Simulation summary

PBEsol on HSE06 geometries gives N on O's site next to Ta on Hf's site in monoclinic HfO2 (space group P21/c) (charge +1, spin 1/2, on the O site with 3 Hf at a mean 2.08 Å, about C1 symmetry, nucleus: O with 3 Hf at 2.05 to 2.13 Å, 2.79 Å from the atom with the most spin) (remark: this charge is never the stable one; the sign means little, as η is near 1) a ¹⁷O CQ of 0.67 MHz.